Calculated properties

| Crystal | Space group | System | Functional | Remark | Result |
|---|---|---|---|---|---|
| adlayer of acac on the Al/Sc-terminated Al3Sc(111) surface | - | 2.03 nm² cell, acac: acetylacetonate | rev-vdW-DF2 | the surface itself rearranges | surface work function at 3.4 adsorbates/nm² 2.73 eV; average Bader charge per adsorbate at a coverage of 3.4 nm⁻² -1.66 e |
| clean RuAl(110) surface | - | N atom (bonded to 2 H and C, and to Ru of the surface) of intact adsorbed aniline, 1.00 nm⁻² coverage | r²SCAN+rVV10 | - | bond length d(N-H) 1.01 angstrom; bond length d(N-C) 1.43 angstrom; N(adsorbate)-Ru(surface) bond distance 2.25 angstrom; height z (z = 0 at the top heavy atom of the adsorbate-free surface) 2.2 angstrom |
| bare W(110) surface | - | reaction FC6H4NH2 → C6H5FN* + H* (by N-H scission), 1.13 nm² supercell | optB88-vdW//r²SCAN+rVV10 | not checked against measurements | E(adsorbed products) − E(separated reactants) -2.97 eV |
| am-SiO2 with a surface OH concentration of 4.1 per nm² | - | C atom (in a molecule with no bond to the surface; bonded to 3 H and C) of intact adsorbed BuNH2, 0.69 nm⁻² coverage | HSE06 ΔSCF on r²SCAN+rVV10 geometries | its lab check passed, but had no case like this; one small patch, and a learned potential made the glass; the surface is metastable, as it has a lower form | carbon 1s ionisation energy referred to the adsorbate-free surface's vacuum level after calibration against a single measured line 289.48 eV |
| added Ag atom in a-W2N | - | relaxed from the largest voids, site-averaged | PBEsol on r²SCAN geometries | not checked against measurements; a learned potential made the glass; the glass settled further at some sites | solution energy relative to bulk Ag 1.18 eV |
| bare Co(0001) surface | - | reaction [C2H3O2]* + MoCl5 → Cl* + [C2H3O2]MoCl4* at a full inhibitor layer of acetic acid (bound by AcOH → C2H3O2* + ½ H2; 6.8 per nm²), 1.47 nm² supercell | optB88-vdW//r²SCAN+rVV10 | not checked against measurements; an unconfirmed saddle | TS energy relative to separated reactants 0.32 eV |
| wurtzite gallium nitride | - | vacancy-aluminum pair (Va_Ga–Al_Ga), charge 0, spin 3/2, about Cs symmetry, nucleus: Ga with 4 N at 1.92 to 1.96 Å, 1.92 Å from the atom with the most spin, mean of 2 alike, the higher in isotropic coupling's size of 2 such | DD-PBE0 on HSE06 geometries | the isotropic part lacks core polarization | ⁶⁹Ga isotropic hyperfine coupling -30.3 MHz; Ga-69 dipolar hyperfine constant A_dip (A∥ = A_iso + 2A_dip) -0.46 MHz |
| (110)-oriented silicon with hydrogen surface termination outside the reaction site | - | band of the Si-H stretch of SiH bonded to three Si (3 modes per cell) at the reacting site after the step SiHCl3(g) → SiHCl2* + Cl* (at two bonded surface atoms (bare Si and bare Si)), cell area 1.3 nm² | rev-vdW-DF2 | the product may have lower forms | harmonic freq. (intensity-weighted avg.) 2105 cm⁻¹ |
| Al7N8Sc | Cm | arsenic at an interstitial site, chemically ordered alloy, growth conditions giving the lowest formation energy, Δμ(As) = 0 eV with respect to elemental As | r²SCAN with HSE06 band edges | a lower state may be missing; not converged with the cell's size; not checked against measurements | formation energy E_f of the defect with charge -2 for a Fermi level at the top of the valence band 16.16 eV |
| gaseous SnH3(OSiMe3)⁻ | - | doublet, anion of: trihydrido(trimethylsiloxo)tin | ωB97X-D3(BJ) | - | largest angle subtended at Sn by H and O 164 degrees |
| isolated neutral B–Kr diatomic system | - | lowest-energy electronic solution found, vs. two non-interacting atoms | scalar-relativistic Hartree-Fock | not checked against measurements | pair potential V(r) at r = 0.9 Å 71.03 eV; pair potential V(r) at r = 1 Å 46.90 eV; pair potential V(r) at r = 1.1 Å 31.01 eV; pair potential V(r) at r = 1.2 Å 20.69 eV; pair potential V(r) at r = 1.3 Å 13.88 eV; pair potential V(r) at r = 1.4 Å 9.499 eV |
| HfCp(NMe2)3 adsorbed on bare Ir(111) | - | coverage 0.98 per nm², intact | vdW-DF2 | the same calculation in r2SCAN+rVV10 missed its lab check | E_slab+ads − E_slab − E_ads,free -1.09 eV |
| the gas-phase dissociation TeH(SH) → TeH + SH | - | - | CCSD(T)//ωB97X-D3(BJ) | not checked against measurements | D_0 2.07 eV |
| reaction Rh(C2H4)(Cp)* → Rh(C2H4)* + (Cp)* on Rh(111) | - | - | rev-vdW-DF2 | DFT didn't follow the whole path | transition-state Rh–C bond length for the bond being broken 2.19 angstrom; magnitude of the imaginary vibrational wavenumber at the saddle point, slab kept rigid 63 cm⁻¹; net QTAIM charge on the adsorbate in the transition state -0.20 e; ZPE correction to the forward barrier 0.00 eV |
| substitutional Sn on the W site in freestanding 2H-WSe2 monolayer | - | - | r²SCAN+rVV10 | not checked against measurements | formation energy when neutral (from α-Sn and bcc W) 4.17 eV |
| isolated neutral In–Ta diatomic system | - | lowest-energy state found, classical scattering from the repulsive branch, In incident on Ta at rest, as a function of laboratory energy | scalar-relativistic r²SCAN | not checked against measurements | elastic stopping cross section at 163 eV 423 eV Å²; elastic stopping cross section at 490 eV 816 eV Å²; elastic stopping cross section at 1635 eV 1570 eV Å²; elastic stopping cross section at 4904 eV 2660 eV Å² |
| amorphous In-Ga-Zn-O (In:Ga:Zn = 3:1:2) | - | In atom (bonded to 6 O at 2.15 to 2.29 Å), defect-free, melt-quenched sample 3 | r²SCAN with semicore states | such values missed their lab check, which had only other elements; a learned potential made the glass | nuclear quadrupole interaction constant C_Q(¹¹⁵In) 138 MHz |
| adsorbate-free β-Ga2O3(010) | - | O atom (in C5H7O2; bonded to C, and to Ga of the surface; one of 2 alike) of reacted acetylacetone (enol) (split into C5H7O2 (on Ga) and H (on O)), 0.73 nm⁻² coverage | HSE06 ΔSCF on r²SCAN+rVV10 geometries | its lab check passed, but had no case like this; the surface is metastable, as it has a lower form; other products may be lower | oxygen 1s ionisation energy referred to the adsorbate-free surface's vacuum level after calibration against a single measured line 538.28 eV; XPS chemical shift of O 1s from the substrate component 1.99 eV |
| monoclinic (P21/c) ZrO2 with Nb on 3.12% of cation sites and N on 1.56% of anion sites | - | 0 GPa, Zr31NbO63N quasirandom supercell, single configuration | HSE06 on r²SCAN+rVV10 geometries | not checked against measurements | relative energy with respect to the ferroelectric Pca2_1 phase -65.0 meV per formula unit |
| reaction MoCp(CO)2(NO)* → MoCp(CO)2* + NO* on Mo(110) precovered with 1.1 (Cp) per nm² | - | surface cell area 1.75 nm² | harmonic transition-state theory on RPBE//rev-vdW-DF2 | it may split as it lands; only an estimate, as no saddle converged; may be too fast, as any rise to the separated fragments isn't counted | log10(kf/s⁻¹) at 200 °C 9.0; log10(kf/s⁻¹) at 300 °C 9.7; log10(kf/s⁻¹) at 400 °C 10.3 |
| bare Pt(111) surface | - | MoCl5 adsorbed, 1.07 nm² supercell | r²SCAN+rVV10 | includes a change of the surface's moments; its electronic state is in doubt | shortest distance from the molecule's Mo to the surface's Pt 2.50 angstrom; shortest distance from the molecule's Cl to the surface's Pt 2.38 angstrom; Δd_max(Mo–Cl)/d0 upon adsorption 17 %; net Bader charge on the adsorbed molecule -0.37 e |
| amorphous In-Ga-Zn oxide (In:Ga:Zn = 2:2:1) | - | Zn atom (bonded to 4 O at 1.87 to 2.12 Å), defect-free, quenched sample 7 | r²SCAN | such values missed their lab check; a learned potential made the glass | ⁶⁷Zn quadrupolar coupling constant C_Q 27.9 MHz; electric field gradient asymmetry parameter 0.74 |
| a layer of atomic O on the Si-terminated TaSi2(10-12) surface | - | 4.9 O atoms/nm² | rev-vdW-DF2 | this method missed its lab check on pure metals | mean adsorption energy per O atom (O taken from gaseous H2O minus H2, negative if exothermic) -1.49 eV |
| a shorted capacitor of polar (Pca21) HfO2 (001) between W-ended WN(0001) electrodes | - | 8 cation planes thick, NiAs-type WN strained to fit the film, abrupt single-domain model, polarization counted from cubic fluorite | r²SCAN+rVV10 | this method missed its lab check; the electrode is strained by up to 6.7%; includes any change in the interface's bonding | change in the interfacial barrier EC − EF on ferroelectric switching (P away from minus toward the electrode) -0.41 eV; Φn(P away from electrode) − Φn(P toward electrode), scaled to a thick film -0.38 eV; eff. screening length -0.031 angstrom |